Formula; Symmetry; System; Theory; Remark; Binding energy to the dislocation (positive if they attract, charge 0) [eV]; Binding energy to the dislocation (positive if they attract, charge +1) [eV]; Binding energy to the dislocation (positive if they attract, charge -1) [eV]
elemental silicon (Si); Fd-3m; interstitial N at the Frank partial of interstitial type, Burgers vector 1/3⟨111⟩, line along ⟨110⟩, fault plane (111), core structure: 5/7 ring, with every atom fourfold, one defect per 15.4 Å of line; DFT (r2SCAN); this method missed its lab check; 2.34; 2.34; 2.15